Simulation summary

Ni2ThSi2 [I4/mmm, #139]
functional: DFT (PBEsol)
density ρ: 8.70 g cm⁻³
Fermi-level density of states: 0.53 per eV per atom
experimental value: density 8.49 g/cm³ (ThCr2Si2 type, X-ray density, X-ray diffraction)

Au4Ta [I4/mmm, #139]
functional: r2SCAN meta-GGA
density ρ: 18.44 g cm⁻³
energy relative to competing phases: -2 meV/atom
E_coh: 4.35 eV/atom
Fermi-level density of states: 0.41 per eV per atom

ScHgCsSe3 [Cmcm, #63]
functional: r2SCAN meta-GGA
density ρ: 5.68 g cm⁻³
energy relative to competing phases: 37 meV/atom
E_coh: 3.44 eV/atom

AlTi4GeC2 [P-6m2, #187]
functional: r2SCAN meta-GGA
density ρ: 4.82 g cm⁻³
energy relative to competing phases: 17 meV/atom
E_coh: 6.02 eV/atom
Fermi-level density of states: 0.38 per eV per atom

Be2OsHf [Fm-3m, #225]
functional: r2SCAN meta-GGA
density ρ: 12.79 g cm⁻³
energy relative to competing phases: 336 meV/atom
E_coh: 5.77 eV/atom
Fermi-level density of states: 0.56 per eV per atom

GaFeAg2Te4 [P-4m2, #115]
functional: r2SCAN+rVV10
density ρ: 5.98 g cm⁻³
E_coh: 3.18 eV/atom

Nb3YO6 [P-62m, #189]
functional: r2SCAN meta-GGA
density ρ: 6.02 g cm⁻³
energy relative to competing phases: -26 meV/atom
E_coh: 7.04 eV/atom

CaTlSbTe3 [C2/m, #12]
functional: rev-vdW-DF2
density ρ: 6.24 g cm⁻³
energy relative to competing phases: 20 meV/atom